{"compound": "low-density a-InGaZnO₄ (ρ = 5.53 g/cm³)", "system": "H atom (neighbours Ga at 1.62 Å (which has 3 O), In at 2.11 Å (5 O); nearest O at 2.73 and 2.77 Å) at an O vacancy holding two H (charge +2; as one H on metal and a hydroxyl; the missing O was bonded to 3 In and 1 Ga; nearest metals Ga at 1.9 Å, In at 2.3 Å, In at 2.4 Å, In at 2.6 Å and In at 3.5 Å)", "method": "r²SCAN", "remark": "such values missed their lab check, which had only other elements; a learned potential made the glass; includes a lasting rearrangement of the glass", "²H quadrupole coupling C_Q (eQV_zz/h) [MHz]": 0.065, "asymmetry ηQ of the quadrupole coupling tensor": 0.24}